{"formula": "hydroxylated m-HfO2(-111) slab with 2.3 singly coordinated and 2.3 bridge-bonded OH groups per nm² of surface", "case": "C atom (in C2H5S; bonded to 3 H and C) of the adsorbed product of the step OH* + EtSH → SEt* + H2O, coverage 0.76 per nm²", "xc": "PBEsol ΔSCF on r2SCAN+rVV10 geometries", "remark": "not checked against measurements; the product may have lower forms", "C 1s core-level shift vs. C bonded to 3 H and C in gaseous EtSH [eV]": -1.30}
{"formula": "F/Si(100)-(2×1) (1 ML, one F per dimer atom)", "case": "C atom (in C7H5CoO2; bonded to O and Co, and to Si of the surface) of reacted CoCp(CO)2 (inserted into a surface Si-Si bond), coverage 0.85 per nm²", "xc": "HSE06 ΔSCF on r2SCAN+rVV10 geometries", "remark": "not checked against measurements; other products may be lower", "core-level C 1s binding-energy shift (relative to C bonded to O and Co in gaseous CoCp(CO)2) [eV]": -2.44}
{"formula": "OH-terminated amorphous SiO2 (4.1 OH nm⁻²)", "case": "C atom (in C3H9HfNO; bonded to 2 H, N and C) of the adsorbed product of the step (O)2Hf(NEtMe)2* + H2O → (O)2Hf(NEtMe)(OH)* + HNEtMe (earlier: Hf(NEtMe)4 binds at O-H and loses NEtMe as HNEtMe, then the grafted group loses NEtMe as HNEtMe to another O-H), coverage 0.69 per nm²", "xc": "r2SCAN ΔSCF on r2SCAN+rVV10 geometries", "remark": "not checked against measurements; one small patch, and a learned potential made the glass; the surface is metastable, as it has a lower form; the product may have lower forms", "C 1s XPS peak shift in binding energy, referenced to C with bonds to 2 H, N and C in Hf(NEtMe)4 vapour [eV]": 0.07, "initial-state part of the C 1s shift (relative to C bonded to 2 H, N and C in gaseous Hf(NEtMe)4) [eV]": 0.65, "final-state (screening) part of the C 1s shift (relative to C bonded to 2 H, N and C in gaseous Hf(NEtMe)4) [eV]": -0.58}
{"formula": "clean Mo(110)", "case": "C atom (bonded to H and 2 C, and to Mo of the surface; C-C 1.43 to 1.45 Å, C-surface Mo 2.53 Å; one of 3 alike) of intact adsorbed benzaldehyde, coverage 0.89 per nm²", "xc": "PBEsol ΔSCF on r2SCAN+rVV10 geometries", "remark": "not checked against measurements", "core-level C 1s binding-energy shift (relative to C bonded to H and 2 C in gaseous benzaldehyde, 1.38 and 1.40 Å from its heavy neighbours, after adding the adsorbate-free surface's work function) [eV]": -1.26}
{"formula": "ruthenium (0001) bearing a complete H adlayer in the fcc positions", "case": "C atom (in C3H7O; bonded to 3 H and C; one of 2 alike) of reacted acetone (turned into C3H7O (with H from the slab, on Ru)), coverage 0.99 per nm²", "xc": "PBEsol ΔSCF on r2SCAN+rVV10 geometries", "remark": "not checked against measurements; other products may be lower; the hole is probably overscreened in this small cell", "core-level C 1s binding-energy shift (relative to C bonded to 3 H and C in gaseous acetone, after adding the adsorbate-free surface's work function) [eV]": -1.38}
{"formula": "OH-terminated amorphous Al2O3 (7.2 OH nm⁻²)", "case": "C atom (bonded to 2 H and 2 C; one of 2 alike) of intact adsorbed BuNH2, coverage 0.90 per nm²", "xc": "HSE06 ΔSCF on r2SCAN+rVV10 geometries", "remark": "not checked against measurements; one small patch, and a learned potential made the glass; the surface is metastable, as it has a lower form", "core-level C 1s binding-energy shift (relative to C bonded to 2 H and 2 C in gaseous BuNH2, 1.52 and 1.52 Å from its heavy neighbours) [eV]": -0.20}
{"formula": "bare Al(111)", "case": "C atom (bonded to H and 2 C; one of 3 alike) of intact adsorbed pyridine, coverage 0.91 per nm²", "xc": "RPBE ΔSCF on r2SCAN+rVV10 geometries", "remark": "not checked against measurements; a charge-transfer final state, so the main line may lie higher", "core-level C 1s binding-energy shift (relative to C bonded to H and 2 C in gaseous pyridine, 1.39 and 1.39 Å from its heavy neighbours, after adding the adsorbate-free surface's work function) [eV]": -1.67}